Calculations on GaBP2 (R3m) (P = 4.5 GPa) with PBEsol yield a cell volume per atom of 15.0 Å³ per atom. Calculations on AgO4I (I-42m) (biaxially strained by +1% in the (001) plane) with vdW-DF yield a softest optical mode frequency at q = 0 (negative if unstable) of 71.15 cm-1. With PBE, we obtain for PbSnTe2 (R-3m) a C33 of 60.30 GPa, a C44 of 40.16 GPa, a Poisson's ratio (Hill) of 0.231, a longitudinal wave speed c_L in a polycrystal of 3.240 km s⁻¹, a transverse acoustic velocity v_T in polycrystalline form of 1.916 km s⁻¹ and an elastic Debye temperature θ_D of 194.7 K. Experimentally, Pb0.50Sn0.50Te (alloy, NaCl structure, Fm-3m) has a Debye temperature of 181.7 K (from elastic constants, from room-temperature elastic constants). Calculations on GaAl2AsSb2 (Pm) with PBEsol (remark: doubtful: it includes the strain energy of another functional's geometry) yield a ΔE_f of -0.18 eV atom⁻¹. With HSE06, we obtain for Rb2ZnCuCl6 (P-3m1) a maximum local spin moment of 0.523 μB. Calculations on BiNiO3 (bismuth nickelate) (R3c) (biaxially strained by -1% in the (0001) plane) with PBEsol yield a total energy per atom referenced to zero strain of 2.273 meV per atom and a mean in-plane normal stress in the tension-positive convention of -3.049 GPa. Calculations on Al4TeSe2S (P3m1) with PBE+D3(BJ) yield a density of 3.510 g/cm^3, a mean NN distance of 2.471 Å, an a-axis lattice constant of 3.770 Å, a lattice parameter c of 16.36 Å and a ⟨d⟩ from the Al site to its 4 NNs of 2.498 Å. Calculations on ZrTi3Si8 (Pmm2) with PBEsol yield a density of 4.373 g/cm^3, a mean NN distance of 2.507 Å, an a-axis lattice constant of 3.558 Å, a length of lattice vector b of 3.581 Å, a lattice parameter c of 13.70 Å and a ⟨d⟩ from the Zr site to its 10 NNs of 2.774 Å.